Ba1 Co1 Ni1 P2, (100) film, about 8 Å thick, with calcium in place of the outermost barium
functional: r²SCAN
calculated E_gap: 0.00 eV

Sb2SnSe5 (space group P1)
functional: HSE06+D3
calculated E_gap: 2.28 eV

Pb1 Yb1 (space group P4/mmm, tetragonal), (101) surface plane, 11.0 Å thick
functional: r2SCAN+D3(BJ)
remark: 4f levels left out
calculated E_gap: 0.00 eV

O1 Sc2 Zr1 (space group P6_3/mmc, hexagonal), (11-20) surface plane, 7.9 Å thick
functional: HSE
calculated E_gap: 0.00 eV

Al1 In1 S2 (space group Ima2, orthorhombic)
functional: GGA-PBEsol
calculated E_gap: 1.01 eV

Sc4 Y1 (space group I4/m, tetragonal), (110) surface plane, 10.4 Å thick
functional: HSE
calculated E_gap: 0.00 eV

Pd3 Ta2 (space group I4/mmm, tetragonal), (110) surface plane, 4.0 Å thick
functional: HSEsol
calculated E_gap: 0.00 eV

Ag1 Au1 Cs3 I1 (space group C2/c, monoclinic)
functional: PBE0
calculated E_gap: 2.75 eV

V3Ru2 (space group P4/mmm)
functional: GGA-PBEsol
calculated E_gap: 0.00 eV

In1 Ti5, (010) film, about 12 Å thick, with niobium in place of the outermost titanium
functional: HSE
calculated E_gap: 0.00 eV

V2 W1, (10-10) film, thickness ≈ 11 Å, indexed as {211} in the underlying cubic cell
functional: HISS+SOC
calculated E_gap: 0.00 eV

Cu1 Nb5 Pt4 (space group P4/mmm, tetragonal), (110) surface plane, 5.9 Å thick
functional: GGA-PBEsol
calculated E_gap: 0.00 eV

Au3 Ca2 Y1 (space group Cmmm, orthorhombic)
functional: HSE
calculated E_gap: 0.00 eV

Br1 H1 S1 Tl2 (space group P2_1/m, monoclinic)
functional: HSE
calculated E_gap: 2.48 eV

Mg1 O2 Zn1 (space group P-4m2, tetragonal)
functional: LDA
calculated E_gap: 1.56 eV
experimental value: Mg0.5Zn0.5O (alloy): band gap 4.5 eV (film)

Sc1 Te3 Y1 (space group P2_1/m, monoclinic), (010) surface plane, 6.3 Å thick
functional: HSE
calculated E_gap: 1.50 eV

Ir3Zn (space group I4/mmm), (100) surface, 5.7 Å film
functional: HSE
calculated E_gap: 0.00 eV

Ga1 In1 N1 Sb1 (space group Pmn2_1, orthorhombic), (100) surface plane, 5.7 Å thick
functional: HISS
calculated E_gap: 1.51 eV

Br6 Mg1 Sc2 (space group C2/m, monoclinic), sheet, 1 monolayer
functional: r2SCAN+D3(BJ)
calculated E_gap: 0.00 eV

Ir3 Ru2 Zn1 (space group P4/mmm, tetragonal), (110) surface plane, 3.8 Å thick
functional: GGA-PBEsol
calculated E_gap: 0.00 eV

IrPtNi2Al4 (space group I4mm), (100) surface, 8.1 Å film
functional: r²SCAN
calculated E_gap: 0.00 eV

Cu3 Ni1 Pt2 (space group C2/m, monoclinic), (100) surface plane, 7.8 Å thick
functional: HSE
calculated E_gap: 0.00 eV

In1 Pd3 (space group Pm-3m, cubic), (311) surface plane, 3.6 Å thick
functional: HSE
calculated E_gap: 0.00 eV

americium oxychloride (AmOCl) (space group P4/nmm, tetragonal), (101) surface plane, 10.2 Å thick
functional: GGA-PBEsol
remark: doubtful
calculated E_gap: 0.00 eV